First-principles data

* RuB$_{2}$ on AlSb(001): DFT-r2SCAN interfacial energy 1.13 J m-2